Ir7Al (Fm-3m), Zn substituting for Al, 1 in 4 | mBEEF (remark: doubtful) | density of states within about 0.4 eV of the Fermi level: 0.785 states/eV per atom
Pd-Au-Al compound PdAu4Al (Amm2), (010) face, 8.0-Å-thick slab | GGA-PBEsol | surface energy: 1.2 J/m2
Ag-Cu-Al compound AgCu2Al4 (R-3m) | GGA-PBEsol | bulk modulus: 106 GPa
SnGe2Si3N8 (Pm), neutral nitrogen vacancy (V_N) (site 6 of 8), supercell of 28 atoms | LDA (remark: doubtful) | net spin moment of the cell: 0.167 μB | largest spin moment on one atom: 0.047 μB
Hg2AsCl2 (C2/m), neutral chlorine vacancy (V_Cl) (site 2 of 3), supercell of 40 atoms | r²SCAN (remark: doubtful: a label or description may not fit the structure that was computed) | mean outward shift of the defect site's first shell of neighbours: 0.282 Å
Hf-Au-Al compound HfAuAl (P-62m), (10-10) face, 11.7-Å-thick slab | v2-sregTM | work function: 4.0 eV
beta-bismuth orthotantalate, substitutional ruthenium impurity at the tantalum site (Ru_Ta) (site 1 of 2), substituted fraction x = 1/4 | GGA-PBEsol (remark: doubtful: differences from other cells or methods may come from unequal k-meshes, smearings or other settings) | largest spin moment on one atom: 1.475 μB
tetragonal yttrium disilicide, substitutional rhodium impurity at the silicon site (Rh_Si), substituted fraction x = 1/20 | r²SCAN | substitution energy: -3.1 eV
φ-AgIn2 (I4/mcm), Au substituting for Ag, 1 in 8 | HSE | density of states within about 0.4 eV of the Fermi level: 0.340 states/eV per atom
Ni-Au-Cu-Sn compound Ni3Au2CuSn6 (P-31m), neutral gold self-interstitial (Au_i), 36 atoms per supercell, pure elements as reference | MACE-MPA-0 (machine-learned potential) | formation energy: -0.1 eV
Cd5Zn3S7Te (Cm), neutral oxygen interstitial defect (O_i), supercell of 32 atoms | HSE | calculated widest gap near the Fermi level: 2.112 eV | calculated gap between filled and empty levels: 2.112 eV
Ti3Pd4 (R-3), neutral Pd vacancy (8-fold site), 28-atom cell, Ti-rich | HSE (remark: doubtful: it includes the strain energy of another functional's geometry) | formation energy: 0.7 eV
body-centered tetragonal indium metal, substitutional nickel atom (Ni_In), substituted fraction x = 1/32 | GGA-PBEsol | substitution energy: 0.7 eV
(100) In5PAs4 surface (I4/mmm), 4.0-Å-thick slab | GGA-PBEsol | work function: 4.7 eV
RhPt3Sb8 (R-3) | PET-OMat-S (machine-learned potential) | bulk modulus: 106 GPa
tantalum niobium oxide (TaNbO5) (Cc), neutral niobium vacancy (V_Nb), supercell of 28 atoms | HSE | calculated widest gap near the Fermi level: 3.074 eV | calculated gap between filled and empty levels: 3.074 eV | net spin moment of the cell: 3 μB | largest spin moment on one atom: 0.834 μB
zirconium gold carbide (Zr3AuC) (Cmcm), neutral hydrogen interstitial defect (H_i), 30 atoms per supercell, pure elements as reference | GGA-PBEsol | formation energy: -0.9 eV
potassium silver hafnium sulfide (KAgHfS3) (Cmcm) | HSE | density: 5.060 g/cm³ | mean distance to the nearest neighbour: 2.599 Å | lattice constant a: 3.796 Å | lattice constant b: 14.47 Å | lattice constant c: 10.07 Å | mean distance from Ag to its 4 nearest neighbours: 2.478 Å
AgSnBi (F-43m), Hg substituting for Ag, 1 in 8 | GGA-PBEsol | density of states within about 0.4 eV of the Fermi level: 0.385 states/eV per atom
PbFCl-type cerium(III) oxychloride, neutral lithium interstitial defect (Li_i), supercell of 24 atoms | r²SCAN (remark: doubtful: the cells may be in different spin or electronic states, so their differences needn't come from the stated change) | density of states within about 0.4 eV of the Fermi level: 0.518 states/eV per atom | spin polarisation near the Fermi level: 95.33 %
Mg2Pb4S5Se (Pmm2), neutral sulfur vacancy (V_S) (site 2 of 5), supercell of 24 atoms | GGA-PBEsol | calculated gap between filled and empty levels: 0.158 eV
(11-20) HfTi3C2As2 surface (P3m1), 8.0-Å-thick slab | GGA-PBEsol | work function: 4.0 eV
manganese nickel nitride (MnNiN2) (I-42d), (110) face, 7.5-Å-thick slab | HSE | calculated band gap: 0.0 eV
magnesium cadmium mercury sulfide (Mg2Cd3HgS6) (Cm) | r²SCAN | lattice constant a: 15.16 Å | lattice constant b: 4.122 Å | lattice constant c: 9.774 Å